Q: What does r²SCAN+rVV10 give for CdCu2Te3O8Cl2 in P2/c?
A: The mh* (∥ c) is 3.4 m0, the effective hole mass parallel to b is 4.9 m0 and the effective hole mass mh along the reciprocal axis a* is 48 m0.